We ran HSE06+D3(BJ) on La4TeSe3At4 in Cm and found that its mean electron mass is 1.18 m_e.

When BiCsF₄ in #123 is calculated with DFT (PBEsol), the volume is 18.6 Å³/atom.

We ran PET-OMat-S (machine-learned potential) on ordered In₀.₇₅Ga₀.₂₅As₀.₅Sb₀.₅ in #12 and found that its bulk modulus is 50 GPa.

When Pd₃Ca₂Si in #166 is calculated with optB88-vdW, the volume is 18.5 Å³/atom.

When ordered BeS₀.₂Te₀.₈ in #44 is calculated with HSE06 hybrid DFT, the calculated band gap is 2.36 eV.

We ran DFT (PBEsol) on Ga₅HfTi₂ in #107 (with the lattice vectors of Sc₂HfGa₅) and found that its density of states within about 0.2 eV of the Fermi level is 0.602 states/eV per atom.

We ran DFT-LDA on TaPt in P4/mmm and found that its density of states within about 0.4 eV of the Fermi level is 0.595 states/eV per atom.

We ran DFT (PBEsol) on CuYOS in #166 and found that its lowest optical phonon at the zone centre (negative if imaginary) is 83.97 cm⁻¹.

When Ti₂Ge₅C₇ in #160 (ε_biax = +2.4% in the (0001) plane, all other strains zero) is calculated with DFT (PBEsol), the energy relative to the unstrained cell is 18.62 meV/atom and the mean in-plane stress, positive in tension is 9.623 GPa.

When Al₂NP in #26 ((010)-plane biaxial strain: -3%) is calculated with r2SCAN meta-GGA, the lattice constant a is 3.363 Å, the lattice constant b is 6.181 Å, the lattice constant c is 5.449 Å, the density is 2.901 g/cm³, the mean distance to the nearest neighbour is 2.000 Å and the shortest distance from Al to its first shell of neighbours is 1.889 Å.

We ran r²SCAN+D3(BJ) on AgBS₂ in #15 (remark: doubtful: it relaxed to a cell whose proportions differ from the given one's by over 8%) and found that its hole mass (harmonic mean over directions) is 0.683 m_e.

When MgCs₂I₃Br in #71 is calculated with DFT (PBEsol), the volume is 41.7 Å³/atom.

When VRh in P2/m is calculated with r²SCAN+rVV10, the energy of formation is -0.43 eV/atom.

When Sc3NiZn2 in P4/mmm is calculated with HSE03, the density of states within about 0.2 eV of the Fermi level is 0.504 states/eV per atom.

When V5RuGe2 in P-4m2 is calculated with optB86b-vdW, the energy of formation is -0.44 eV/atom.

When Ra2LaSbO6 in R-3 (+1.5% uniaxial strain along [11-20]) is calculated with HSE06+BSE, the refractive index at 589 nm with excitons is 2.129.